Simulation summary

PET-OMat-S (machine-learned potential) run on PbHg3Te4 (space group Pm-3m, no. 221) (remark: doubtful: the cell and its end members may not have kept one structure) finished: formation energy referenced to the Fm-3m phases of PbTe and HgTe = 34.83 meV atom⁻¹